Calculated properties

gas-phase dissociative ionization e⁻ + Mo(NtBu)Me2 → MoMe2⁺ + NtBu + 2 e⁻
functional: r²SCAN-D4//ωB97X-D3(BJ)
remark: not checked against measurements
thermochemical threshold at 0 K: 11.87 eV

the gas-phase dissociative ionization e⁻ + CaI → Ca⁺ + I + 2 e⁻
functional: ωB97M-V//ωB97X-D3(BJ)
remark: not checked against measurements
thermochemical threshold at 0 K: 8.74 eV

gas-phase ion-pair formation e⁻ + Al(OMe)2 → Al(OMe)⁺ + OCH3⁻ + e⁻
functional: B2GP-PLYP-D3(BJ)//ωB97X-D3(BJ)
remark: not checked against measurements
thermochemical threshold at 0 K: 9.89 eV

dissociative electron ionisation of an isolated SiFBr3 molecule into SiBr3⁺, atomic fluorine and 2 outgoing electrons
functional: PBE0-D3(BJ)//ωB97X-D3(BJ)
remark: not checked against measurements
thermochemical threshold at 0 K: 13.80 eV

gas-phase ion-pair formation e⁻ + YCl2(OiPr) → YCl(OiPr)⁺ + Cl⁻ + e⁻
functional: B2GP-PLYP-D3(BJ)//ωB97X-D3(BJ)
remark: not checked against measurements
thermochemical threshold at 0 K: 7.63 eV

electron-attachment-induced fragmentation of vapor-phase BiBr3 into BiBr2⁻ and neutral Br
functional: PBE0-D3(BJ)//ωB97X-D3(BJ)
remark: not checked against measurements
thermochemical threshold at 0 K: 0.13 eV

gas-phase dissociative ionization e⁻ + iPrOH → CH3CH(CH2)OH + H⁺ + 2 e⁻, parent molecule: isopropanol
functional: PBE0-D3(BJ)//ωB97X-D3(BJ)
thermochemical threshold at 0 K: 17.82 eV

Xe–F bond cleavage on electron attachment to gas-phase XeF giving F⁻ and neutral Xe
functional: CCSD(T)//ωB97X-D3(BJ)
remark: not checked against measurements
thermochemical threshold at 0 K: -3.22 eV

gas-phase ion-pair formation e⁻ + Rh(Me-amd)(CO) → Rh(Me-amd)⁻ + CO⁺ + e⁻, Me-amd: N,N'-dimethylacetamidinato
functional: PBE0-D3(BJ)//ωB97X-D3(BJ)
remark: not checked against measurements; a ground state's spin is unsure
thermochemical threshold at 0 K: 16.10 eV

dissociative electron attachment to gas-phase SCl3 yielding Cl⁻ and SCl2
functional: PBE0-D3(BJ)//ωB97X-D3(BJ)
remark: not checked against measurements
thermochemical threshold at 0 K: -2.56 eV

electron-attachment-induced fragmentation of vapor-phase InHBr2 into InBr2⁻ and neutral H
functional: CCSD(T)//ωB97X-D3(BJ)
remark: not checked against measurements
thermochemical threshold at 0 K: -0.57 eV

the gas-phase dissociative electron attachment e⁻ + AsMe2(NCO) → AsMe2 + NCO⁻
functional: r²SCAN-D4//ωB97X-D3(BJ)
remark: not checked against measurements
thermochemical threshold at 0 K: 0.02 eV

dissociative (e, 2e) ionisation of an isolated Mn(allyl) molecule into a singly charged manganese cation and neutral allyl
functional: CCSD(T)//ωB97X-D3(BJ)
remark: not checked against measurements
thermochemical threshold at 0 K: 8.51 eV

gas-phase EI fragmentation pathway TaCl5(OH2) + e⁻ → TaCl4(OH2) + Cl⁺ + 2e⁻
functional: B2GP-PLYP-D3(BJ)//ωB97X-D3(BJ)
remark: not checked against measurements
thermochemical threshold at 0 K: 16.66 eV

gas-phase dissociative electron attachment e⁻ + GeH3(NEtMe) → GeH3 + NEtMe⁻
functional: r²SCAN-D4//ωB97X-D3(BJ)
remark: not checked against measurements
thermochemical threshold at 0 K: 2.18 eV

gas-phase dissociative ionization e⁻ + W(CO)4(SMe2) → W(CO)4⁺ + Me2S + 2 e⁻
functional: PBE0-D3(BJ)//ωB97X-D3(BJ)
remark: not checked against measurements
thermochemical threshold at 0 K: 10.00 eV